With PET-OMat-S (machine-learned potential), we obtain for the silver iron gallium selenide AgFeGa4Se8 [C2] (+6.75% shear strain between [010] and [100]) an E_strain of 8.466 meV/atom and a σ_shear of 1.575 GPa.
Calculations on the barium lanthanum tantalum oxide Ba2LaTaO6 [R-3] with SevenNet-l3i5 (machine-learned potential) yield a cell volume per atom of 16.6 Å³ per atom.